Relaxed structures from a DFT study of these cases:
- an O vacancy with added F near the interface of orthorhombic HfO2(100) on amorphous SiO2
- an O vacancy near the interface of orthorhombic HfO2(100) on amorphous SiO2

They can include metastable forms and reference structures, such as a clean host or a free molecule. Learned potentials proposed many of the starting structures, and made any amorphous part.

A periodic cell (FHf50O174Si37, net moment 1 μB), relaxed in r2SCAN:
262
Lattice="11.2608 0 0 0.0512 11.2991 0 0 0 25.829" pbc="T T T"
O 9.645 7.984 0
O 11.159 10.234 0.011
O 6.711 1.093 0.116
O 2.877 6.027 0.121
O 4.928 7.665 0.205
O 9.276 1.921 0.292
O 0.345 6.771 0.314
O 7.235 8.852 0.266
O 4.861 4.148 0.412
O 2.446 10.924 0.371
Hf 2.412 1.839 0.93
Hf 9.079 4.127 0.942
Hf 1.109 4.971 0.948
Hf 3.548 9.307 1.084
Hf 11.259 8.586 1.167
Hf 6.803 10.705 1.235
Hf 5.885 2.795 1.334
Hf 4.613 5.891 1.255
Hf 10.432 0.622 1.413
Hf 8.197 7.391 1.4
O 8.757 10.708 1.73
O 4.238 1.586 1.755
O 10.868 3.708 1.837
O 6.546 6.195 1.87
O 1.864 8.41 1.866
O 0.951 1.098 2.432
O 7.673 3.327 2.4
O 2.018 3.388 2.414
O 5.335 10.037 2.389
O 9.904 7.907 2.54
O 3.188 5.55 2.588
O 8.857 5.597 2.574
O 4.164 7.864 2.644
O 11.003 10.197 2.642
O 6.475 1.016 2.693
O 0.721 6.101 2.94
O 5.296 3.982 3.038
O 7.493 8.608 3.009
O 3.03 10.657 2.988
O 9.774 1.624 3.102
Hf 4.609 0.497 3.581
Hf 0.264 2.85 3.596
Hf 7.026 5.108 3.636
Hf 2.429 7.293 3.597
Hf 9.247 9.683 3.679
Hf 1.269 10.839 3.946
Hf 7.926 1.821 3.989
Hf 3.419 4.04 3.962
Hf 10.273 6.289 3.992
Hf 5.637 8.527 3.976
O 3.451 1.943 4.385
O 10.296 4.234 4.528
O 5.778 6.456 4.507
O 1.25 8.742 4.458
O 8.081 11.066 4.502
O 0.502 1.294 5.001
O 7.272 3.568 5.032
O 2.775 5.772 5.032
O 9.564 8.108 5.031
O 5.049 10.299 5.002
O 6.166 1.28 5.242
O 1.659 3.537 5.176
O 8.434 5.839 5.22
O 10.69 10.361 5.219
O 3.912 8.033 5.263
O 0.184 6.549 5.701
O 6.95 8.786 5.669
O 2.39 10.991 5.698
O 9.1 2.033 5.759
O 4.614 4.181 5.774
Hf 2.281 1.771 6.224
Hf 0.128 8.652 6.238
Hf 9.031 4.075 6.278
Hf 4.453 6.262 6.302
Hf 6.847 10.845 6.262
Hf 8.228 7.504 6.548
Hf 10.327 0.643 6.589
Hf 5.79 2.758 6.615
Hf 1.278 5.103 6.593
Hf 3.651 9.662 6.611
O 4.114 1.395 6.936
F 6.472 6.382 7.013
O 1.925 8.559 7.131
O 8.69 10.732 7.107
O 10.864 3.948 7.166
O 2.916 5.81 7.512
O 0.831 1.157 7.581
O 9.938 7.964 7.625
O 5.412 10.184 7.631
O 7.485 3.517 7.697
O 8.713 5.733 7.822
O 11.022 10.211 7.795
O 6.627 1.046 7.862
O 2.046 3.362 7.89
O 4.302 7.906 7.851
O 7.54 8.549 8.308
O 9.718 1.776 8.402
O 5.047 4.983 8.361
O 0.718 6.219 8.353
O 3.078 10.754 8.395
O 5.054 2.892 8.558
Hf 2.488 7.393 8.845
Hf 4.729 0.717 8.875
Hf 0.21 2.88 8.926
Hf 9.215 9.729 8.866
Hf 7.024 5.244 8.995
Hf 1.231 10.791 9.141
Hf 10.19 6.426 9.186
Hf 7.88 1.932 9.315
Hf 5.7 8.748 9.271
Hf 3.469 3.877 9.405
O 1.194 8.725 9.631
O 5.855 6.711 9.732
O 10.275 4.335 9.809
O 8.27 11.241 9.936
O 0.596 1.225 10.106
O 3.431 1.818 10.071
O 2.777 5.81 10.2
O 9.572 8.161 10.22
O 5.168 10.511 10.211
O 10.674 10.349 10.337
O 7.287 3.753 10.374
O 8.426 5.975 10.428
O 3.899 8.192 10.506
O 6.22 1.48 10.635
O 1.613 3.53 10.602
O 11.281 6.556 11.008
O 6.992 8.963 10.959
O 9.09 2.22 11.142
O 4.686 4.278 11.053
O 2.181 10.761 11.152
Hf 4.471 6.399 11.393
Hf 0.152 8.658 11.422
Hf 9.047 4.269 11.497
Hf 9.938 0.424 11.643
Hf 2.123 1.489 11.563
Hf 6.707 10.949 11.653
Hf 1.272 5.272 11.803
Hf 8.211 7.566 11.839
Hf 5.926 3.035 12.123
O 6.377 6.317 12.158
O 1.839 8.175 12.282
Hf 3.347 9.461 12.296
O 10.843 4.003 12.486
O 0.234 1.49 12.629
O 8.444 11.049 12.572
O 3.051 5.779 12.793
O 9.882 8.17 12.863
O 10.983 10.299 12.906
O 3.444 0.937 12.98
O 8.781 5.798 12.983
O 6.071 1.249 13.13
O 4.614 7.707 13.139
O 5.187 10.329 13.062
O 1.911 3.243 13.24
O 7.492 3.781 13.222
Si 0.286 2.893 13.408
O 4.545 3.377 13.571
Si 6.091 7.184 13.565
O 7.277 8.235 13.55
O 0.837 5.822 13.737
Si 4.783 0.474 13.779
Si 10.331 9.27 13.993
Si 7.827 5.139 14.139
O 2.736 9.825 14.17
Si 2.314 6.098 14.283
Si 3.169 3.474 14.367
O 6.477 5.97 14.616
O 0.333 8.695 14.809
O 11.021 2.736 14.877
O 2.912 4.859 15.146
O 9.198 9.611 15.098
O 2.565 7.404 15.176
Si 1.904 8.888 15.168
O 4.76 0.646 15.407
O 2.849 2.32 15.463
O 8.714 4.971 15.474
O 0.41 0.306 15.935
Si 11.057 1.775 16.177
Si 4.096 1.809 16.355
O 9.504 7.358 16.42
O 5.037 3.144 16.506
O 9.504 1.563 16.575
Si 9.203 8.95 16.592
Si 9.415 5.772 16.707
O 1.824 9.506 16.685
O 10.814 5.024 17.043
Si 0.596 10.469 17.113
O 0.58 2.627 17.305
O 7.484 3.089 17.256
O 7.776 9.159 17.387
O 10.441 9.681 17.366
Si 6.027 3.591 17.706
Si 8.674 2.176 17.813
O 3.677 1.389 17.87
Si 11.07 3.808 18.101
O 6.086 5.166 18.108
O 8.631 5.572 18.09
O 0.871 0.012 18.461
O 8.021 0.961 18.639
O 9.708 3.099 18.668
Si 7.069 8.918 18.855
O 5.564 2.767 19.017
Si 7.326 5.812 18.971
O 5.456 9.075 19.146
Si 4.262 1.864 19.326
O 0.692 4.31 19.328
O 7.295 7.384 19.255
O 1.282 6.898 19.658
Si 8.427 0.096 19.936
O 7.8 9.936 19.878
Si 0.345 10.949 19.926
O 0.548 9.368 20.036
O 10.058 11.283 20.021
O 4.743 0.564 20.132
Si 1.167 5.436 20.349
O 3.298 2.676 20.367
O 7.467 5.073 20.394
O 3.083 8.732 20.391
Si 1.546 8.234 20.541
Si 4.692 8.794 20.573
O 2.632 5.116 20.919
O 1.019 0.475 21.093
O 7.966 0.906 21.23
O 5.084 4.38 21.17
O 5.207 7.439 21.302
Si 3.576 3.922 21.406
O 0.169 5.526 21.627
Si 4.706 0.189 21.71
Si 6.583 4.633 21.669
O 5.078 9.917 21.683
O 1.057 7.946 22.064
O 7.221 3.277 22.246
O 3.276 0.448 22.351
Si 7.244 1.682 22.408
Si 1.704 0.685 22.523
O 5.757 1.073 22.56
O 6.497 5.781 22.813
Si 0.439 6.624 22.794
Si 5.466 7.035 22.853
O 3.401 3.688 23.008
O 1.409 2.163 23.118
O 4.076 6.715 23.598
O 1.235 10.902 23.625
O 10.344 6.768 23.653
O 6.176 8.23 23.715
O 8.12 1.422 23.75
O 1.605 6.214 23.818
Si 2.53 2.864 24.103
Si 2.811 6.974 24.611
O 3.325 1.743 24.931
O 2.638 8.498 25.122
Si 7.915 1.938 25.24
Si 10.146 6.435 25.242
Si 5.867 8.694 25.213
Si 1.148 11.073 25.212
O 1.887 3.584 25.469
O 10.64 4.788 25.493
O 7.418 3.436 25.595
O 5.198 10.121 25.597
O 0.591 1.243 25.736
O 8.597 5.894 25.797

A periodic cell (FHf50O174Si37, charge -1), relaxed in r2SCAN:
262
Lattice="11.2608 0 0 0.0512 11.2991 0 0 0 25.829" pbc="T T T"
O 11.152 10.214 0.009
O 6.7 1.064 0.137
O 2.871 5.998 0.16
O 4.93 7.62 0.205
O 9.267 1.887 0.288
O 0.34 6.749 0.314
O 7.232 8.828 0.274
O 4.845 4.113 0.418
O 2.44 10.905 0.379
Hf 2.412 1.824 0.947
Hf 9.066 4.098 0.95
Hf 1.086 4.939 0.952
Hf 3.549 9.295 1.101
Hf 11.26 8.57 1.17
Hf 4.62 5.854 1.283
Hf 6.806 10.679 1.252
Hf 10.423 0.605 1.435
Hf 5.868 2.766 1.36
Hf 8.202 7.361 1.403
O 8.754 10.684 1.745
O 4.228 1.555 1.773
O 10.863 3.651 1.819
O 6.566 6.147 1.842
O 1.857 8.401 1.884
O 0.96 1.072 2.432
O 7.674 3.282 2.41
O 2.018 3.38 2.414
O 5.328 10.017 2.379
O 9.91 7.882 2.536
O 8.87 5.564 2.552
O 4.165 7.86 2.627
O 11.009 10.176 2.644
O 6.459 0.983 2.733
O 3.231 5.551 2.662
O 0.738 6.076 2.926
O 5.294 3.96 3.022
O 7.497 8.58 3.014
O 3.033 10.632 3.005
O 9.764 1.577 3.118
Hf 4.617 0.464 3.634
Hf 0.266 2.829 3.602
Hf 7.034 5.05 3.618
Hf 2.438 7.286 3.612
Hf 9.254 9.653 3.706
Hf 3.421 4.034 4.012
Hf 10.293 6.264 3.988
Hf 5.644 8.523 3.955
Hf 1.268 10.822 3.956
Hf 7.902 1.739 4.063
O 3.502 1.94 4.435
O 5.791 6.452 4.43
O 10.321 4.215 4.489
O 1.249 8.729 4.498
O 8.044 10.974 4.548
O 0.54 1.282 4.987
O 7.267 3.525 5.041
O 9.522 8.056 5.027
O 5.075 10.255 4.983
O 2.725 5.788 5.108
O 8.45 5.768 5.147
O 1.675 3.529 5.198
O 3.911 8.013 5.201
O 10.703 10.337 5.221
O 6.192 1.236 5.382
O 9.174 2.026 5.719
O 4.612 4.195 5.715
O 0.141 6.499 5.726
O 2.466 11.059 5.683
O 6.874 8.666 5.777
Hf 2.319 1.811 6.263
Hf 9.093 4.034 6.275
Hf 4.545 6.284 6.25
Hf 0.049 8.597 6.259
Hf 6.883 10.72 6.446
Hf 8.093 7.25 6.513
Hf 3.587 9.618 6.546
Hf 10.403 0.677 6.573
Hf 5.849 2.847 6.659
Hf 1.355 5.116 6.658
O 6.394 5.956 6.956
O 10.935 3.907 7.12
O 1.901 8.461 7.104
O 8.795 10.955 7.088
O 4.106 1.749 7.177
O 5.182 10.316 7.547
O 0.878 1.161 7.591
O 9.729 8.005 7.611
O 7.617 3.408 7.705
O 8.857 5.577 7.744
O 3.14 5.653 7.682
O 4.312 7.937 7.799
O 11.061 10.177 7.77
O 2 3.408 7.922
O 6.504 1.132 8.012
O 0.73 6.266 8.326
O 7.295 9.582 8.286
O 9.76 1.786 8.432
O 5.234 3.896 8.438
O 3.011 10.763 8.364
F 7.409 7.342 8.598
Hf 9.208 9.839 8.831
Hf 4.686 0.634 8.919
Hf 0.192 2.905 8.941
Hf 6.901 5.226 8.871
Hf 2.522 7.419 8.854
Hf 1.214 10.816 9.149
Hf 10.136 6.44 9.157
Hf 5.716 8.691 9.241
Hf 7.9 1.961 9.348
Hf 3.427 4.043 9.344
O 5.482 6.449 9.647
O 1.209 8.734 9.638
O 10.288 4.359 9.822
O 3.49 1.959 9.961
O 8.292 0.02 10.058
O 0.632 1.258 10.095
O 2.671 5.839 10.245
O 9.524 8.208 10.179
O 5.145 10.434 10.21
O 10.688 10.384 10.347
O 7.253 3.738 10.392
O 8.397 5.954 10.392
O 3.853 8.196 10.503
O 6.153 1.466 10.63
O 1.588 3.557 10.624
O 6.952 8.903 10.932
O 11.217 6.579 11.001
O 4.576 4.267 11.089
O 2.259 10.837 11.114
O 9.093 2.25 11.184
Hf 4.412 6.389 11.417
Hf 0.117 8.668 11.398
Hf 2.157 1.585 11.493
Hf 9.006 4.288 11.483
Hf 6.705 10.942 11.64
Hf 9.893 0.429 11.662
Hf 1.2 5.29 11.824
Hf 8.214 7.554 11.805
Hf 5.882 3.053 12.094
O 6.349 6.361 12.112
O 1.798 8.227 12.283
Hf 3.335 9.48 12.257
O 10.807 4.012 12.508
O 0.268 1.498 12.592
O 8.413 11.032 12.617
O 2.981 5.799 12.817
O 3.471 1.051 12.939
O 9.869 8.178 12.857
O 10.958 10.317 12.909
O 8.753 5.817 12.976
O 5.153 10.373 13.034
O 6.091 1.274 13.126
O 4.591 7.738 13.138
O 1.891 3.287 13.246
O 7.447 3.808 13.211
Si 0.277 2.886 13.389
Si 6.078 7.227 13.526
O 7.27 8.266 13.512
O 4.549 3.432 13.614
Si 4.778 0.527 13.747
O 0.771 5.868 13.763
Si 10.313 9.28 13.985
Si 7.787 5.158 14.12
O 2.723 9.868 14.146
Si 2.256 6.12 14.3
Si 3.151 3.514 14.368
O 6.453 6.014 14.586
O 0.317 8.729 14.816
O 10.998 2.706 14.856
Si 1.898 8.925 15.141
O 9.183 9.606 15.104
O 2.855 4.884 15.168
O 2.546 7.436 15.167
O 4.743 0.675 15.382
O 2.828 2.35 15.462
O 8.667 4.981 15.466
O 0.39 0.299 15.944
Si 11.036 1.767 16.165
Si 4.078 1.828 16.337
O 9.5 7.35 16.421
O 5.02 3.16 16.516
O 9.485 1.558 16.578
Si 9.202 8.941 16.592
Si 9.39 5.764 16.692
O 1.831 9.522 16.672
O 10.786 5.006 17.025
Si 0.593 10.46 17.113
O 0.559 2.618 17.298
O 7.471 3.09 17.264
O 7.776 9.142 17.398
O 10.44 9.667 17.374
Si 6.013 3.59 17.712
Si 8.659 2.172 17.816
O 3.666 1.39 17.853
Si 11.052 3.801 18.091
O 6.074 5.163 18.126
O 8.619 5.568 18.086
O 0.926 11.286 18.472
O 8.001 0.961 18.646
O 9.694 3.092 18.672
Si 7.065 8.902 18.862
O 5.555 2.754 19.019
Si 7.323 5.803 18.98
O 5.449 9.045 19.149
Si 4.25 1.848 19.312
O 0.678 4.31 19.315
O 7.301 7.373 19.279
O 1.275 6.887 19.665
Si 8.415 0.089 19.937
O 7.779 9.933 19.884
Si 0.335 10.932 19.932
O 10.045 11.265 19.999
O 4.723 0.54 20.11
O 0.534 9.352 20.069
Si 1.166 5.42 20.347
O 3.292 2.656 20.363
O 7.467 5.055 20.399
O 3.075 8.721 20.39
Si 1.542 8.219 20.555
Si 4.685 8.774 20.578
O 2.636 5.094 20.902
O 0.986 0.466 21.106
O 7.973 0.894 21.24
O 5.083 4.356 21.173
O 5.187 7.42 21.317
Si 3.572 3.899 21.405
O 0.183 5.499 21.636
Si 4.69 0.175 21.691
Si 6.581 4.616 21.673
O 5.076 9.905 21.676
O 1.074 7.915 22.08
O 7.224 3.262 22.249
O 3.259 0.426 22.33
Si 7.234 1.667 22.411
Si 1.691 0.668 22.531
O 5.738 1.071 22.531
O 6.494 5.764 22.813
Si 0.454 6.593 22.81
Si 5.455 7.012 22.868
O 3.393 3.664 23.003
O 1.402 2.148 23.119
O 4.073 6.677 23.617
O 1.234 10.887 23.635
O 10.351 6.741 23.654
O 6.167 8.21 23.72
O 8.087 1.391 23.76
O 1.614 6.178 23.837
Si 2.526 2.842 24.11
Si 2.815 6.939 24.645
O 3.319 1.717 24.93
O 2.636 8.467 25.136
Si 10.142 6.413 25.246
Si 5.862 8.663 25.227
Si 1.141 11.061 25.226
Si 7.898 1.91 25.255
O 1.886 3.567 25.466
O 10.635 4.764 25.496
O 7.406 3.409 25.601
O 5.189 10.089 25.6
O 0.587 1.23 25.744
O 8.596 5.87 25.786
O 9.642 7.963 25.826

A periodic cell (FHf50O174Si37, charge -1), relaxed in r2SCAN:
262
Lattice="11.2608 0 0 0.0512 11.2991 0 0 0 25.829" pbc="T T T"
O 9.636 7.995 0.014
O 6.682 1.094 0.106
O 2.873 6.023 0.138
O 11.143 10.216 0.061
O 4.934 7.63 0.195
O 9.257 1.897 0.302
O 0.338 6.795 0.329
O 7.223 8.86 0.267
O 4.823 4.123 0.398
O 2.427 10.921 0.381
Hf 9.084 4.128 0.931
Hf 2.382 1.836 0.954
Hf 1.093 4.983 0.955
Hf 3.528 9.308 1.062
Hf 6.787 10.721 1.239
Hf 5.855 2.782 1.335
Hf 4.609 5.86 1.269
Hf 11.207 8.592 1.254
Hf 8.179 7.379 1.387
Hf 10.383 0.582 1.476
O 4.211 1.564 1.772
O 10.88 3.725 1.832
O 6.559 6.138 1.807
O 8.703 10.7 1.76
O 1.841 8.444 1.878
O 0.943 1.07 2.444
O 7.656 3.339 2.379
O 2.019 3.379 2.43
O 5.309 10.04 2.376
O 8.869 5.576 2.539
O 3.198 5.558 2.631
O 4.142 7.871 2.6
O 9.826 7.906 2.568
O 6.453 1.032 2.709
O 10.93 10.194 2.728
O 0.724 6.119 2.908
O 5.284 3.958 3.012
O 7.405 8.53 3.015
O 3.02 10.654 3.032
O 9.776 1.694 3.084
Hf 4.602 0.492 3.606
Hf 0.269 2.83 3.598
Hf 7.035 5.09 3.603
Hf 2.403 7.299 3.611
Hf 5.553 8.497 3.919
Hf 9.091 9.571 3.888
Hf 7.934 1.884 3.993
Hf 3.433 4.05 4.001
Hf 10.289 6.245 3.993
Hf 1.238 10.804 3.969
O 3.486 1.948 4.436
O 5.692 6.408 4.351
O 10.294 4.208 4.512
O 1.205 8.737 4.474
O 8.164 11.254 4.492
O 0.513 1.256 4.999
O 9.7 7.939 5.032
O 5.168 10.258 5.003
O 7.269 3.593 5.056
O 2.765 5.775 5.094
O 3.756 8.064 5.146
O 1.671 3.515 5.207
O 8.397 5.835 5.157
O 6.142 1.334 5.295
O 10.642 10.309 5.314
O 7.734 9.173 5.529
O 4.633 4.222 5.725
O 0.242 6.452 5.711
O 2.509 11.025 5.696
O 9.15 2.074 5.765
F 5.913 8.027 6.112
Hf 2.32 1.77 6.246
Hf 4.576 6.329 6.234
Hf 6.91 10.934 6.246
Hf 9.077 4.107 6.282
Hf 0.089 8.567 6.258
Hf 10.328 0.651 6.597
Hf 1.398 5.089 6.643
Hf 8.042 7.421 6.55
Hf 3.683 9.617 6.589
Hf 5.854 2.903 6.659
O 6.415 5.958 7.08
O 1.927 8.53 7.131
O 4.125 1.73 7.167
O 10.914 3.955 7.162
O 8.657 10.949 7.274
O 0.852 1.124 7.565
O 9.841 7.95 7.616
O 5.448 10.224 7.613
O 7.656 3.417 7.723
O 3.179 5.64 7.678
O 8.779 5.683 7.804
O 11.011 10.168 7.818
O 2.013 3.365 7.92
O 4.235 7.956 7.881
O 6.51 1.186 7.956
O 0.776 6.243 8.334
O 7.489 8.525 8.297
O 3.097 10.77 8.352
O 9.781 1.761 8.456
O 5.255 3.881 8.461
Hf 9.213 9.715 8.845
Hf 4.742 0.647 8.915
Hf 0.205 2.885 8.926
Hf 6.939 5.182 8.892
Hf 2.496 7.398 8.859
Hf 1.243 10.787 9.112
Hf 10.179 6.416 9.152
Hf 7.928 1.917 9.323
Hf 3.432 4.022 9.332
Hf 5.682 8.683 9.267
O 5.689 6.576 9.663
O 1.224 8.734 9.651
O 10.299 4.345 9.817
O 3.536 1.946 9.975
O 8.258 11.215 9.982
O 0.672 1.221 10.074
O 2.736 5.817 10.242
O 9.571 8.151 10.214
O 5.15 10.441 10.227
O 10.682 10.352 10.334
O 7.294 3.693 10.402
O 8.396 5.959 10.371
O 3.884 8.174 10.539
O 6.176 1.451 10.608
O 1.613 3.535 10.611
O 6.978 8.915 10.945
O 11.277 6.555 11.002
O 4.648 4.29 11.054
O 2.272 10.806 11.101
O 9.131 2.206 11.155
Hf 4.466 6.383 11.418
Hf 0.144 8.649 11.413
Hf 2.186 1.548 11.48
Hf 9.032 4.266 11.466
Hf 6.728 10.928 11.639
Hf 9.945 0.407 11.654
Hf 1.245 5.265 11.824
Hf 8.224 7.54 11.812
Hf 5.915 3.037 12.079
O 6.385 6.334 12.139
O 1.825 8.217 12.299
Hf 3.358 9.474 12.274
O 10.834 3.988 12.493
O 0.298 1.476 12.585
O 8.45 11.031 12.591
O 3.023 5.795 12.808
O 3.481 0.996 12.936
O 9.887 8.162 12.864
O 10.987 10.297 12.913
O 8.785 5.788 12.961
O 6.102 1.257 13.111
O 5.186 10.344 13.053
O 1.918 3.27 13.233
O 7.477 3.78 13.208
O 4.624 7.709 13.159
Si 0.304 2.868 13.379
O 7.299 8.24 13.532
O 4.562 3.405 13.577
Si 6.108 7.198 13.553
Si 4.799 0.502 13.749
O 0.813 5.839 13.759
Si 10.334 9.263 13.99
Si 7.826 5.13 14.115
O 2.744 9.85 14.164
Si 2.295 6.109 14.296
Si 3.177 3.495 14.356
O 6.493 5.98 14.602
O 11.028 2.694 14.847
O 0.335 8.71 14.823
O 9.203 9.605 15.101
O 2.902 4.87 15.154
O 2.563 7.42 15.179
Si 1.914 8.909 15.157
O 4.766 0.664 15.383
O 2.849 2.334 15.448
O 8.717 4.962 15.454
O 0.407 0.296 15.946
Si 11.057 1.768 16.166
Si 4.093 1.815 16.337
O 9.507 7.348 16.417
O 5.035 3.146 16.509
O 9.502 1.567 16.569
Si 9.211 8.94 16.59
Si 9.409 5.761 16.69
O 1.836 9.514 16.686
O 10.808 5.016 17.04
Si 0.6 10.46 17.121
O 0.577 2.626 17.294
O 7.481 3.08 17.268
O 7.783 9.146 17.388
O 10.447 9.667 17.374
Si 6.021 3.579 17.712
Si 8.676 2.168 17.814
O 3.671 1.388 17.853
Si 11.068 3.803 18.097
O 6.076 5.154 18.116
O 8.619 5.558 18.072
O 0.868 0.003 18.474
O 8.031 0.948 18.64
O 9.71 3.09 18.669
Si 7.075 8.904 18.854
O 5.558 2.745 19.018
Si 7.324 5.799 18.968
O 5.462 9.058 19.144
Si 4.246 1.85 19.317
O 0.686 4.308 19.329
O 7.303 7.37 19.256
O 1.291 6.887 19.66
Si 8.427 0.084 19.942
O 7.801 9.924 19.878
Si 0.345 10.934 19.939
O 0.55 9.351 20.038
O 10.057 11.265 20.034
O 4.701 0.542 20.124
O 3.29 2.667 20.363
O 7.466 5.056 20.388
Si 1.167 5.428 20.356
O 3.09 8.727 20.381
Si 1.557 8.224 20.542
Si 4.699 8.783 20.573
O 2.631 5.099 20.922
O 1.01 0.451 21.116
O 7.955 0.891 21.233
O 5.081 4.36 21.174
O 5.206 7.428 21.305
Si 3.572 3.904 21.414
O 0.172 5.529 21.634
Si 4.686 0.177 21.707
Si 6.582 4.62 21.667
O 5.088 9.911 21.676
O 1.082 7.938 22.067
O 7.226 3.265 22.238
O 3.259 0.407 22.366
Si 7.234 1.671 22.411
O 5.735 1.081 22.537
Si 1.689 0.662 22.554
O 6.503 5.771 22.805
Si 0.451 6.625 22.806
Si 5.467 7.021 22.859
O 3.394 3.664 23.011
O 1.404 2.149 23.125
O 4.078 6.683 23.595
O 10.357 6.793 23.657
O 6.172 8.219 23.715
O 1.202 10.895 23.658
O 8.099 1.405 23.754
O 1.614 6.203 23.826
Si 2.521 2.852 24.121
Si 2.823 6.958 24.622
O 3.308 1.726 24.945
O 2.662 8.489 25.107
Si 7.903 1.932 25.248
Si 5.857 8.681 25.219
Si 10.153 6.456 25.25
Si 1.11 11.071 25.25
O 1.876 3.581 25.473
O 10.651 4.804 25.484
O 7.415 3.434 25.583
O 5.171 10.103 25.58
O 0.557 1.238 25.766
O 8.604 5.896 25.77
